Calculated properties

* ZnInGaS₄ (I4̄): BEEF-vdW (remark: without LO-TO splitting) highest Γ-point phonon frequency 338 1/cm